Computed values

Mn(SCN)2 in C2/m, (111) surface; r²SCAN+rVV10; surface energy: 0.20 J/m2